When Ga on Al's site near the interface of amorphous Al2O3 on amorphous InGaZn4O7 (0.9 Å into the amorphous Al2O3 from interface 1, at a site bonded to 4 O) is calculated with HISS (remark: one site in one model; shallow levels aren't counted), the stable charge across the gap of amorphous InGaZn4O7 is 0.00 e.
When an O vacancy with added H near the interface of amorphous HfO2 on amorphous InGaZn4O7 (5.4 Å into the amorphous HfO2 from interface 1) is calculated with r2SCAN (remark: one site in one model; shallow levels aren't counted; the passivant doesn't stay bonded at the defect; the defect moves or rebonds away from this site), the stable charge across the gap of amorphous InGaZn4O7 is 3 e.